Relaxed structures from a DFT study of the reaction H2* + Cl* → HCl* + H* on Al-terminated RuAl(100) precovered with 5.6 Cl per nm²

They can include metastable forms and reference structures, such as a clean host or a free molecule. Learned potentials proposed many of the starting structures, and made any amorphous part.

A slab (Al48Cl6Ru36), relaxed in rev-vdW-DF2 with the first 48 atoms held:
90
Lattice="10.7907 0 0 -4.1503 9.9606 0 0 0 25" pbc="T T F"
Al 0 0 6
Al 4.15 0.83 6
Al 8.3 1.66 6
Al 1.66 2.49 6
Al 5.81 3.32 6
Al -0.83 4.15 6
Al 3.32 4.98 6
Al 7.471 5.81 6
Al 0.83 6.64 6
Al 4.98 7.471 6
Al -1.66 8.3 6
Al 2.49 9.131 6
Ru 2.075 0.415 7.496
Ru 6.225 1.245 7.496
Ru -0.415 2.075 7.496
Ru 3.735 2.905 7.496
Ru 7.886 3.735 7.496
Ru 1.245 4.565 7.496
Ru 5.395 5.395 7.496
Ru -1.245 6.225 7.496
Ru 2.905 7.056 7.496
Ru 7.055 7.886 7.496
Ru 0.415 8.716 7.496
Ru 4.565 9.546 7.496
Al 0 0 8.993
Al 4.15 0.83 8.993
Al 8.3 1.66 8.993
Al 1.66 2.49 8.993
Al 5.81 3.32 8.993
Al -0.83 4.15 8.993
Al 3.32 4.98 8.993
Al 7.471 5.81 8.993
Al 0.83 6.64 8.993
Al 4.98 7.471 8.993
Al -1.66 8.3 8.993
Al 2.49 9.131 8.993
Ru 2.075 0.415 10.489
Ru 6.225 1.245 10.489
Ru -0.415 2.075 10.489
Ru 3.735 2.905 10.489
Ru 7.886 3.735 10.489
Ru 1.245 4.565 10.489
Ru 5.395 5.395 10.489
Ru -1.245 6.225 10.489
Ru 2.905 7.056 10.489
Ru 7.055 7.886 10.489
Ru 0.415 8.716 10.489
Ru 4.565 9.546 10.489
Al 10.763 0.038 12.013
Al 4.128 0.816 11.957
Al 8.329 1.651 12.011
Al 1.648 2.479 11.991
Al 5.834 3.309 11.967
Al -0.83 4.14 11.978
Al 3.307 4.991 11.976
Al 7.453 5.831 11.979
Al 0.836 6.65 11.977
Al 4.967 7.478 12.007
Al -1.648 8.309 11.972
Al 2.526 9.092 12.002
Ru 6.232 1.2 13.46
Ru 3.773 2.908 13.472
Ru 7.904 3.779 13.488
Ru 1.22 4.56 13.471
Ru 5.369 5.343 13.506
Ru -1.277 6.211 13.53
Ru 7.049 7.93 13.48
Ru 0.445 8.714 13.51
Ru 2.042 0.439 13.551
Ru -0.42 2.111 13.615
Ru 2.938 7.026 13.595
Ru 4.569 9.545 13.63
Al 4.148 0.826 14.753
Al 0.823 6.624 14.786
Al -1.652 8.31 14.766
Al 8.238 1.713 14.91
Al 1.707 2.552 14.916
Al 5.883 3.259 14.872
Al 3.268 4.913 14.911
Al 7.399 5.859 14.892
Al 5.048 7.419 14.929
Al -0.012 0.046 15.041
Al -0.835 4.18 15.006
Al 2.501 9.091 15.017
Cl 6.922 2.55 16.841
Cl 2.634 3.715 16.861
Cl 6.228 6.534 16.858
Cl -0.857 4.584 17.142
Cl 0.159 0.182 17.199
Cl 2.311 8.898 17.174
